Calculations on an O atom (bonded to 2 In and 1 Ga; to 2 In and 2 Ga without the defect; 3.30 Å from the defect) at an O vacancy holding two H (charge 0; as two H on metals; the missing O was bonded to 1 Ga and 3 Zn; nearest metals Zn at 1.7 Å, Zn at 1.9 Å, Zn at 2.5 Å, Ga at 3.1 Å and In at 3.4 Å) in InGaZnO$_4$ (amorphous) with r2SCAN (remark: such values missed their lab check; a learned potential made the glass) yield an oxygen-17 quadrupolar coupling C_Q of 4.48 MHz and an EFG tensor asymmetry of 0.75.